Crystal; Space group; Case; Method; Remark; Result
platinum dialuminide (PtAl2); Fm-3m; Mn solute, chemical potentials bounded by the elemental phases or spontaneous vacancy formation, competing compounds not considered; PBEsol on r²SCAN geometries; the same calculation in r2SCAN missed its lab check; "equilibrium activation energy Q for diffusion via Al vacancies in the Pt-rich limit, measured from its lowest-energy site 2.13 eV; equilibrium activation energy Q for diffusion via Al vacancies in the Al-rich limit, measured from its lowest-energy site 4.26 eV"
Al3Sc; Pm-3m; dissolved Be, rich limits set by the pure elements or spontaneous vacancies, ignoring other compounds; RPBE on r²SCAN geometries; the same calculation in r2SCAN missed its lab check; "equilibrium activation energy Q for diffusion via Al vacancies in the Al-rich limit, measured from its lowest-energy site 2.36 eV; equilibrium activation energy Q for diffusion via Al vacancies in the Sc-rich limit, measured from its lowest-energy site 1.78 eV"
rhodium aluminide (RhAl); Pm-3m; Ca solute, chemical potentials bounded by the elemental phases or spontaneous vacancy formation, competing compounds not considered; r2SCAN meta-GGA; "this method missed its lab check; this route is in doubt"; "equilibrium activation energy Q for diffusion via Al vacancies in the Rh-rich limit, measured from its lowest-energy site 2.08 eV; equilibrium activation energy Q for diffusion via Al vacancies in the Al-rich limit, measured from its lowest-energy site 3.87 eV"
Ni2Al3; P-3m1; Si solute, chemical potentials bounded by the elemental phases or spontaneous vacancy formation, competing compounds not considered; optB86b-vdW on r²SCAN geometries; the same calculation in r2SCAN missed its lab check; "equilibrium activation energy Q for diffusion via Al vacancies in the Ni-rich limit, measured from its lowest-energy site 2.77 eV; equilibrium activation energy Q for diffusion via Al vacancies in the Al-rich limit, measured from its lowest-energy site 3.80 eV"